Computed values

- (101) surface of α-cristobalite SiO2 with a single-silanol density of 4.9 nm⁻², Cl atom (in Cl2OV; bonded to V; one of 2 alike) of the adsorbed product of the step O-H* + VOCl3 → O-VOCl2* + HCl, adsorption density 0.61 nm⁻²: HSE06 ΔSCF on r2SCAN+rVV10 geometries (remark: not checked against measurements; the product may have lower forms) Cl 2p3/2 core-level shift with respect to V-bound Cl in gaseous VOCl3 -0.63 eV
- N occupying the oxygen site in a-InGaZnO4, parent site O, CN = 3: Zn 1.96 Å, In 2.03 Å, In 2.08 Å, Fermi level: CBM, references: ½N2, ½O2: HISS (remark: a learned potential made the glass; not checked against measurements, and a related check on crystals missed; a single hole may be bound too weakly; one site in one model) energy required to form the defect in charge state 0 4.44 eV